SnI2 (space group C2/m)
functional: r2SCAN+rVV10
volume: 38 Å3/atom

monoclinic Ag2CdS3SeSi (space group No. 8)
functional: GGA-PBEsol
volume: 22 Å3/atom